r2SCAN on HSE06 geometries predicts that N replacing O complexed with F replacing O in anatase TiO2 (charge +1, spin 1/2, about Cs symmetry, nucleus: Ti with 4 O at 1.81 to 1.98 Å, 1 N at 2.05 Å and 1 F at 2.12 Å, 2.05 Å from the atom with the most spin) (remark: this charge is never the stable one; in a test radical the isotropic part was over 25% off the all-electron value) has a ⁴⁷Ti isotropic hyperfine coupling constant of 6.59 MHz and a ⁴⁷Ti anisotropic hyperfine coupling b (A∥ = a + 2b) of 0.42 MHz.
r2SCAN on HSE06 geometries gives Ti replacing Hf complexed with Si replacing Hf in monoclinic HfO2 (space group P2_1/c) (charge +1, spin 1/2, about C1 symmetry, nucleus: Ti with 6 O at 1.81 to 2.28 Å, part of the defect, 3.16 Å from the atom with the most spin) (remark: transition-metal guests' couplings missed their lab check; a lower, rearranged state exists; in a test radical the isotropic part was over 25% off the all-electron value) a ⁴⁷Ti isotropic hyperfine coupling constant of 0.22 MHz and a ⁴⁷Ti anisotropic hyperfine coupling b (A∥ = a + 2b) of -0.09 MHz.
PBEsol on HSE06 geometries gives Co on Ti's site in tetragonal SrTiO3 (space group I4/mcm) (charge -1, spin 2, about C1 symmetry, nucleus: Ti with 6 O at 1.87 to 2.06 Å, 3.88 Å from the atom with the most spin) (remark: hardly checked against measurements for such a metal; the ground state is unsure; some of the distortion may be the host's own) a ⁴⁷Ti isotropic hyperfine coupling constant of -1.65 MHz and a ⁴⁷Ti anisotropic hyperfine coupling b (A∥ = a + 2b) of -0.30 MHz.